La2ScAlO6 (P4/mmm), at 8 GPa by WC => calculated band gap 2.95 eV
tungsten dioxydifluoride (WO2F2) (Pmc2_1), -2% biaxial strain in the (100) plane by rev-vdW-DF2 => lattice strain Δd/d0 of the (100) planes 0.529 %
YScInN3 (P-3m1), +2% biaxial strain in the (0001) plane by PET-OMAD-S (machine-learned potential) => volume 13.0 Å^3/atom
GaAl3O6 (R3) by DFT (LDA) => volume 8.6 Å^3/atom
Ta6AsP5 (P-62m), +3% uniaxial strain along [0001] by WC => DOS within ~0.4 eV of EF 0.307 states/eV per atom
Hf3Nb5C2N6 (Amm2), +1% biaxial strain in the (001) plane by PET-OMAD-S (machine-learned potential) => volume 11.2 Å^3/atom
GdRh4B4 (P4_2/nmc) by PBE+U => magnetic moment 0.80 Bohr magnetons per atom
α-trigermanium tetranitride, +4.5% biaxial strain in the (0001) plane, other dimensions held by DFT (LDA) => mean nearest-neighbor separation 1.875 Å, shortest Ge–neighbor distance in the first coordination shell 1.868 Å, longest Ge bond length in the first coordination shell 1.902 Å